Computed values

## zinc-blende SeZn in F-43m, no. 216, Ni(i) center
r²SCAN results
closest nickel–selenium distance, charge state +2: 2.42 angstrom
closest nickel–selenium distance, charge state +1: 2.34 angstrom

## Ni on W's site in free-standing monolayer 2H-WSe2
HSE results
remark: such sites, shapes and spins missed their lab check
nearest-neighbor distance of the Ni atom (to Se) in the -1 charge state: 2.52 angstrom
Bader (QTAIM) charge of the Ni atom, q = -1: 0.63 e
nearest-neighbor distance of the Ni atom (to Se) in the -2 charge state: 2.30 angstrom
Bader (QTAIM) charge of the Ni atom, q = -2: 0.35 e